Q: What does r²SCAN+rVV10 give for the reaction O-[C3H9Si]* + InMe3 → O-InMe2* + [C3H9Si]Me (InMe3 = trimethylindium) at a full inhibitor layer of (dimethylamino)trimethylsilane (bound by SiMe3(NMe2) + H* → SiC3H9* + C2H7N; 2.5 per nm²), less one molecule per cell, on a-HfO2 with a surface OH coverage of 6.7 per nm² (1.19 nm² periodic slab model) (remark: not checked against measurements; one patch of a glass that a learned potential made)?
A: The transition-state energy (relative to the separated reactants) is 1.15 eV, the activation barrier (from the adsorbed state) is 2.40 eV, the reaction energy (from the separated reactants to the adsorbed products) is -0.31 eV and the reaction energy (from the separated reactants to the separated products) is 0.18 eV.

Q: What does transition-state theory on rev-vdW-DF2//r²SCAN+rVV10 give for the reaction [C11H19O2]* + Ru(EtCp)2 → EtCp* + [C11H19O2]Ru(EtCp)* (Ru(EtCp)2 = bis(ethylcyclopentadienyl)ruthenium) at a full inhibitor layer of 2,2,6,6-tetramethyl-3,5-heptanedione (enol) (bound by Hthd → C11H19O2* + ½ H2; 1.7 per nm²) on clean (100)-oriented TiN surface (1.78 nm² supercell, gas pressure 10 Pa) (remark: not checked against measurements; from a constrained structure, not a true saddle; its electronic state is in doubt; with estimated vibrations)?
A: The Arrhenius activation energy of the reaction from the adsorbed state (250 °C) is 6.37 eV, the log10 of the rate constant of the reaction from the adsorbed state in s⁻¹ (250 °C) is -47.9 and the log10 of the reaction probability per collision (250 °C) is -61.2.